With transition-state theory on HSE06-D3(BJ)//r²SCAN+rVV10, we obtain for the reaction O-H* + Hf(OiPr)4 → O-Hf(OiPr)3* + iPrOH (Hf(OiPr)4 = tetraisopropoxohafnium) at a full inhibitor layer of (dimethylamino)trimethylsilane (bound by SiMe3(NMe2) + H* → SiC3H9* + C2H7N; 2.5 per nm²) on a-HfO<sub>2</sub> (6.7 OH/nm²) (1.19 nm² periodic slab, gas held at 10 Pa) (remark: not checked against measurements; a surface atom is drawn up, over an unknown barrier; crowded by its periodic images; from a constrained structure, not a true saddle; one patch of a glass that a learned potential made; the top may be a constrained point on the way into the layer; with estimated vibrations) a log10 of the net rate per site in s⁻¹ at 150 °C, ignoring competing reactions of -6.7, a log10 of the net rate per site in s⁻¹ at 250 °C, ignoring competing reactions of -6.3 and a log10 of the net rate per site in s⁻¹ at 350 °C, ignoring competing reactions of -6.0.